Simulation summary

## Y4Fe3B6 (space group C2/m)
DFT (r2SCAN) results
normalized volume derivative of the magnetic moment, (V/M)(dM/dV): 1.33
B: 99.5 GPa

## monoclinic La2SiP4 (space group P21/m, No. 11)
DFT (r2SCAN) results
single-crystal elastic constant C46: -3.5 GPa

## CuAu-ordered GaSb0.5As0.5 (space group P-4m2, No. 115)
r²SCAN+rVV10 results
mh (∥ ab): 0.25 m_0
hole mass parallel to the c-axis: 0.31 m_0

## FrVMo2O8 (space group P-3m1)
r²SCAN+U results
electron effective mass m*: 14.00 m_0

## Rb2CdPb (space group Cmcm)
DFT (r2SCAN) results
electron effective mass mn* (density of states): 0.65 m_0
CB effective density of states at 300 K: 1.3e+19 cm^-3
energy difference between the first and second conduction bands: 0.12 eV
hole effective mass: 1.1 m_0
density of states effective mass of holes: 1.3 m_0
300 K effective density of valence-band states NV: 3.8e+19 cm^-3

## orthorhombic TaNb12Pt3 (space group Pmmm, No. 47)
DFT (r2SCAN) results
single-crystal elastic constant C11: 377 GPa
single-crystal elastic constant C12: 126 GPa
single-crystal elastic constant C13: 125 GPa
single-crystal elastic constant C22: 382 GPa
single-crystal elastic constant C23: 120 GPa
single-crystal elastic constant C33: 375 GPa

## orthorhombic Rh3GeBi2 (space group Cmc21, No. 36)
DFT (r2SCAN) results
imaginary part of the interband dielectric function at 3 eV: 16
imaginary part of the interband dielectric function at 5 eV: 9.7

## orthorhombic Sr2Ga5Sn (space group Cmcm, No. 63)
DFT (r2SCAN) results
unscreened Drude plasma frequency ħω_p: 3.01 eV
minimum Drude plasma frequency over polarization directions: 2.53 eV
lowest plasmon energy ħω_pl: 12.55 eV
αs (opaque sample): 42 %
T_vis of a 10 nm film: 17 %
bandwidth of hyperbolic dispersion: 0.00 eV

## orthorhombic Y2Cu4Zn5 (space group Immm, No. 71)
DFT (r2SCAN) results
formation energy from the elements: -0.3 eV per atom

## rhombohedral Ge2SeI2 (space group R-3m, No. 166)
hybrid DFT (HSE06) results
computed Eg: 1.4 eV

## monoclinic NaTiCl2F2 (space group C2/c, No. 15)
r²SCAN+U results
principal component of the electric field gradient at the fluorine site: 3.30 ×10²¹ V/m²
EFG asymmetry parameter η at the F site: 0.67

## monoclinic Y3Fe4Ge4 (space group C2/m, No. 12)
DFT (r2SCAN) results
distance between nearest iron atoms: 2.42 Å
NN Fe–Ge separation: 2.47 Å
NN Y–Ge separation: 2.94 Å